{"formula": "cubic GaP", "case": "titanium-for-gallium substitution, charge 0, spin 1/2, about D2 symmetry, nucleus: Ga with 4 P at 2.36 to 2.37 Å, 3.88 Å from the atom with the most spin, mean of 4 alike", "xc": "DFT-HSE06", "remark": "the isotropic part lacks core polarization", "gallium-69 hyperfine parameter along the principal axis of weakest coupling [MHz]": 1.85, "middle principal value of A(⁶⁹Ga) by magnitude [MHz]": 2.96, "largest-magnitude principal value of the ⁶⁹Ga hyperfine tensor [MHz]": 3.23}
{"formula": "wurtzite GaN", "sg": "P63mc", "case": "complex of a vacancy on the gallium sublattice and a zinc-for-gallium substitution, charge -1, spin 3/2, about C1 symmetry, nucleus: Ga with 4 N at 1.93 to 1.95 Å, 5.16 Å from the atom with the most spin", "xc": "DFT-HSE06", "remark": "the isotropic part lacks core polarization", "gallium-69 hyperfine parameter along the principal axis of weakest coupling [MHz]": -31.3, "middle principal value of A(⁶⁹Ga) by magnitude [MHz]": -34.0, "largest-magnitude principal value of the ⁶⁹Ga hyperfine tensor [MHz]": -34.9}
{"formula": "monoclinic Ga2O3", "case": "complex of a magnesium-for-gallium substitution and a carbon-for-oxygen substitution, charge +2, spin 1/2, on the O site with 3 Ga at a mean 1.91 Å and the Ga site with 6 O at a mean 2.00 Å, about C1 symmetry, nucleus: Ga with 4 O at 1.79 to 1.95 Å, 2.59 Å from the atom with the most spin", "xc": "DFT-HSE06", "remark": "the isotropic part lacks core polarization", "gallium-69 hyperfine parameter along the principal axis of weakest coupling [MHz]": 91.9, "middle principal value of A(⁶⁹Ga) by magnitude [MHz]": 95.3, "largest-magnitude principal value of the ⁶⁹Ga hyperfine tensor [MHz]": 112}
{"formula": "zinc-blende GaAs", "sg": "F-43m", "case": "complex of a boron-for-gallium substitution and arsenic on the gallium site, charge +1, spin 1/2, about Cs symmetry, nucleus: Ga with 4 As at 2.45 to 2.49 Å, 5.72 Å from the atom with the most spin", "xc": "DFT-HSE06", "remark": "the isotropic part lacks core polarization", "gallium-69 hyperfine parameter along the principal axis of weakest coupling [MHz]": 104, "middle principal value of A(⁶⁹Ga) by magnitude [MHz]": 104, "largest-magnitude principal value of the ⁶⁹Ga hyperfine tensor [MHz]": 119}